Calculated properties

| Crystal | System | Theory | Remark | Lower bound of the atomic layer deposition temperature window, scanned over 50–400 °C [°C] |
|---|---|---|---|---|
| thermal ALD of Ru on Ru(10-11) from Ru(C6H6)(chd), then N2H4 | doses: 10 Pa for 2 s then 100 Pa for 10 s, with 5 s purges, chd: 1,3-cyclohexadiene | a mean-field microkinetic model on rev-vdW-DF2 (worse than guessing on published processes) | this model missed its lab check; the model has no sink for the precursor's carbon, so any that stays limits growth; rests on which adsorbates are assumed to crowd each other; the precursor may go on decomposing, so the real window may end far lower; the film may be impure | 350 |